Simulation summary

compound  system  method  remark  result
hydroxylated monoclinic HfO₂(-111) slab carrying 2.3 bridging and 2.3 terminal OH groups per square nanometer  band of the Ru-C stretch of CH bonded to two C and Ru (2 modes per cell) at the reacting site after the step O-H* + Ru(EtCp)(dmpd) → O-Ru(EtCp)* + Hdmpd (dmpd = 2,4-dimethylpentadienyl), A_cell = 1.3 nm²  r2SCAN+rVV10  not checked against measurements; the product may have lower forms  infrared intensity I⊥ (per cell, field perpendicular to the surface plane) 3.7 km/mol
(101)-oriented alpha-cristobalite SiO₂ with a silanol number of 4.9 OH/nm2 (all single silanols)  reaction Zn-O-H* + InMe3 → Zn-O-InMe2* + CH4 (next cycle's ligand exchange; following O-H* + ZnMe2 → O-ZnMe* + CH4 and then O-ZnMe* + H2O → O-Zn(OH)* + CH4; the grafted Zn is bonded to one O and one OH of the surface), lateral cell size 1.63 nm²  r2SCAN+rVV10  not checked against measurements  ΔE_ads of the pre-reaction complex (negative when bound) -1.12 eV